According to HSE06, a complex of zinc replacing indium and an interstitial hydrogen atom (Zn_In–H_i) in bixbyite diindium trioxide (Ia-3) (at the In site with 6 O neighbors (average distance 2.19 Å), spin moment 1 μB in the +1 charge state and 0 μB in the 0 charge state, with the 0 charge state in a metastable structure) (remark: from an extrapolated curve; such barriers missed their lab check, and real ones can be far lower) has a Marcus barrier for electron capture in charge state +1 of 0.34 eV.

According to DD-r2SCAN, vanadium (V, which isn't a vacancy) on Si's site next to interstitial H in 4H-SiC (P63mc) (on the quasi-cubic site of Si, net spin 1 μB at charge +1 and 2 μB at charge 0) (remark: such barriers missed their lab check, and real ones can be far lower) has a Marcus barrier for electron capture in charge state +1 of 1.36 eV and a hole capture barrier from Marcus theory (initial charge state 0) of 0.33 eV.

At the DD-r2SCAN level, Zr on Ga's site next to a vacancy of O in beta-Ga2O3 (C2/m) (on the Ga site with 6 O neighbours at a mean 2.00 Å and the O site with 3 Ga neighbours at a mean 1.87 Å, net spin 0 μB at charge +1 and 1 μB at charge 0) (remark: the pair isn't bound at some charges; from an extrapolated curve; such barriers missed their lab check, and real ones can be far lower) shows a Marcus barrier for electron capture in charge state +1 of 0.07 eV.

According to r2SCAN, germanium replacing silicon (Ge_Si) in sinoite (disilicon dinitride oxide) (M_tot = 1 μ_B at q = -1, M_tot = 0 μ_B at q = -2) (remark: one charge is never the lowest (negative U); it has rearranged away from the named sites; the same atoms are lower as another defect; one vibration describes it poorly; other motions may carry the capture; such barriers missed their lab check, and real ones can be far lower) has a hole capture barrier from Marcus theory (initial charge state -2) of 0.60 eV.

At the HSE06 level, a titanium vacancy (V_Ti) in anatase titanium(IV) oxide (I41/amd) (spin state with total moment 0 μB for defect charge -2 and 1 μB for defect charge -3, metastable form of the defect at charge -2) (remark: one charge is never the lowest (negative U); a lower electronic state was found; one vibration describes it poorly; the host also self-traps holes; from an extrapolated curve; such barriers missed their lab check, and real ones can be far lower) shows a hole capture barrier from Marcus theory (initial charge state -3) of 0.22 eV.

According to r2SCAN, a complex of carbon replacing silicon and an oxygen vacancy (C_Si–V_O) in quartz (silicon(IV) oxide) (P3221) (spin state with total moment 1 μB for defect charge +1 and 0 μB for defect charge 0, metastable form of the defect at charge 0) (remark: one charge is never the lowest (negative U); other motions may carry the capture; one vibration describes it poorly; from an extrapolated curve; such barriers missed their lab check, and real ones can be far lower) has a Marcus barrier for electron capture in charge state +1 of 0.10 eV.

At the HSE06 level, a complex of tantalum replacing hafnium and an interstitial hydrogen atom (Ta_Hf–H_i) in ordered Hf0.5Zr0.5O2 (Pc) (M_tot = 0 μ_B at q = +2, M_tot = 1 μ_B at q = +1) (remark: one charge is never the lowest (negative U); the pair isn't bound at some charges; such barriers missed their lab check, and real ones can be far lower) shows a Marcus barrier for electron capture in charge state +2 of 0.02 eV.

At the HSE06 level, cadmium on a lattice site (Cd_Si) in diamond cubic elemental silicon (M_tot = 3 μ_B at q = +1, M_tot = 2 μ_B at q = 0) (remark: the spin is unsure; such barriers missed their lab check, and real ones can be far lower) shows a Marcus barrier for electron capture in charge state +1 of 1.38 eV and a hole capture barrier from Marcus theory (initial charge state 0) of 0.01 eV.

At the HISS level, arsenic replacing oxygen (As_O) in monoclinic zirconium(IV) oxide (oxygen site having 3 zirconium neighbours, mean distance 2.09 Å, excess of spin-up over spin-down worth 1 μB at charge +2 and 0 μB at charge +1) (remark: it has rearranged away from the named sites; one charge is never the lowest (negative U); other motions may carry the capture; the host also self-traps holes; such barriers missed their lab check, and real ones can be far lower) shows a hole capture barrier from Marcus theory (initial charge state +1) of 1.16 eV.

At the r2SCAN level, a complex of tin replacing hafnium and an interstitial hydrogen atom (Sn_Hf–H_i) in monoclinic hafnium(IV) oxide (P21/c) (spin state with total moment 1 μB for defect charge 0 and 0 μB for defect charge -1, metastable form of the defect at charge 0) (remark: one charge is never the lowest (negative U); it has rearranged away from the named sites; the host also self-traps holes; such barriers missed their lab check, and real ones can be far lower) shows a hole capture barrier from Marcus theory (initial charge state -1) of 0.02 eV.

At the DD-r2SCAN level, a complex of beryllium on a lattice site and oxygen on a lattice site (Be_C–O_C) in diamond (carbon) (M_tot = 1 μ_B at q = -1, M_tot = 0 μ_B at q = -2) (remark: other motions may carry the capture; such barriers missed their lab check, and real ones can be far lower) shows a Marcus barrier for electron capture in charge state -1 of 0.32 eV.

According to HSE06, a complex of zinc replacing gallium and a nitrogen vacancy (Zn_Ga–V_N) in wurtzite gallium mononitride (P63mc) (M_tot = 0 μ_B at q = +2, M_tot = 1 μ_B at q = +1) (remark: one charge is never the lowest (negative U); such barriers missed their lab check, and real ones can be far lower) has a Marcus barrier for electron capture in charge state +2 of 0.45 eV, a height of the crossing point above the initial-state minimum in the configuration coordinate diagram, hole capture at q = +1 of 0.00 eV and a hole capture barrier from Marcus theory (initial charge state +1) of 0.00 eV.

According to HISS, a complex of carbon replacing aluminum and an oxygen vacancy (C_Al–V_O) in alpha-aluminum(III) oxide (spin state with total moment 0 μB for defect charge +3 and 1 μB for defect charge +2, metastable form of the defect at charge +2) (remark: it has rearranged away from the named sites; one charge is never the lowest (negative U); an unsure charge correction; such barriers missed their lab check, and real ones can be far lower) has a Marcus barrier for electron capture in charge state +3 of 1.11 eV, a height of the crossing point above the initial-state minimum in the configuration coordinate diagram, hole capture at q = +2 of 1.19 eV and a hole capture barrier from Marcus theory (initial charge state +2) of 1.17 eV.

According to r2SCAN, a complex of magnesium replacing aluminum and an aluminum vacancy (Mg_Al–V_Al) in wurtzite aluminium nitride (M_tot = 3 μ_B at q = -1, M_tot = 2 μ_B at q = -2) (remark: the spin is unsure; the pair isn't bound at some charges; such barriers missed their lab check, and real ones can be far lower) has a hole capture barrier from Marcus theory (initial charge state -2) of 0.81 eV.